* MoH2Cp2 adsorbed on Si-terminated tetragonal MoSi2(112) precovered with 4.8 CH3 per nm², cell cross-section 1.65 nm^2: rev-vdW-DF2 (remark: a rough estimate, and no saddle) E_barrier for adlayer penetration, from the gas phase 0.30 eV
* MoCl5/Si-terminated Mo3Si(110) with an Cl precoverage of 7.4 nm⁻², cell cross-section 1.35 nm^2: rev-vdW-DF2 (remark: a rough estimate, and no saddle; the path's top lies elsewhere) E_barrier for adlayer penetration, from the gas phase 1.40 eV